DFT results

diamond cubic Si in Fd-3m, C–Sb defect pair (C_Si–Sb_Si), charge 0, spin 1/2, about C3v symmetry, nucleus: Si with 4 Si at 2.35 to 2.37 Å, 5.63 Å from the atom with the most spin, mean of 3 alike by PBEsol on HSE06 geometries → net spin on the atom (in its Voronoi cell) 0.010 electrons